{"formula": "the gas-phase dissociation Si(iPr)F3 → Si(iPr)F2 + F", "xc": "PBE0-D3(BJ)//ωB97X-D3(BJ)", "remark": "not checked against measurements", "ΔE_diss(0 K) [eV]": 6.74}
{"formula": "the reaction HCO* → CH* + O* on Al/Ir-terminated IrAl(110)", "xc": "optB88-vdW//rev-vdW-DF2", "remark": "not checked against measurements", "ΔE of reaction with adsorbates at infinite separation [eV]": 0.04}
{"formula": "wz-GaN:Mg,Zr with 16.7% Mg and 16.7% Zr as percentages of all cation sites", "case": "(0001) thin film under +2% biaxial strain, one quasirandom Ga32Mg8Zr8N48 supercell, monodomain state", "xc": "PBEsol", "remark": "not checked against measurements", "elastic constant C11 [GPa]": 248, "elastic constant C12 [GPa]": 109, "elastic constant C13 [GPa]": 100, "elastic constant C33 [GPa]": 190, "elastic constant C44 [GPa]": 79}
{"formula": "aqueous cleavage of the Si-N bond of Si(OH)-NH at a corner of the cage Si4(NH)6, whose other corners bear H (a cluster model of silicon nitride) by water", "case": "neat H₂O, direct path not via an adduct, 3 added explicit H₂O", "xc": "ωB97M-V/SMD//B3LYP-D4", "remark": "this method missed its lab check; ωB97M-V's Si-N barriers are far below those from measured etch rates", "Gibbs free energy of activation ΔG‡ at 25 °C for the greatest climb from the reactants or any previously reached minimum [kJ/mol]": 57.5, "base-10 logarithm of the per-bond Eyring rate (s⁻¹) in neat water at 25 °C": 2.7}